Within DFT-r2SCAN, an Co atom inserted into amorphous LaAlO₃ (0 charge state, average over supercells) (remark: not checked against measurements; a learned potential made the glass) is found to have a migration barrier over 10 Å from the lowest-energy site of 1.48 eV.